Computed values

| formula | space group | system | observed | method | remark | calculated E_gap [eV] |
|---|---|---|---|---|---|---|
| 2H-silicon carbide | - | (10-10) facet, 5.4 Å film, hydrogen-capped | bulk SiC (2H, P63mc): band gap 3.2 eV | HSEsol | - | 4.39 |
| CaMgO4 | #14 | - | - | DFT (PBEsol) | - | 3.52 |
| cubic Rb2AgSbCl6 | - | - | - | DFT-LDA | - | 0.93 |
| 3R-molybdenum disulphide | #160 | 2D form, 2 layers | - | HSE06 hybrid DFT | doubtful: the step to a band edge, which was taken from another method's bands, may not hold here | 1.80 |